Computed values

H2O adsorbed on the Si-terminated NiSi2(111) surface precovered with 15.6 Si atoms/nm² (in-plane cell area 1.15 nm²) was studied in rev-vdW-DF2, where its O–H bond length in the adsorbate equals 0.98 Å.

H2O on iridium(111) with a Me-amd precoverage of 2.5 per nm² (1.61 nm² cell, Me-amd: N,N'-dimethylacetamidinate) was studied in rev-vdW-DF2, where its O–H bond length in the adsorbate equals 0.98 Å.